At the rev-vdW-DF2 level, Mo(N(CH3)2)4 adsorbed on Si-terminated tetragonal MoSi2(112) precovered with 4.8 H per nm² (1.65 nm² cell) shows a shortest bond between an Mo atom of the adsorbate and an Mo atom of the surface of 2.80 Å, a closest Mo(ads)–Si(surf) contact of 2.89 Å, a closest N(ads)–Si(surf) contact of 1.84 Å, a maximum Mo-N bond length within the adsorbate of 2.39 Å and a maximum C-N bond length within the adsorbate of 1.49 Å.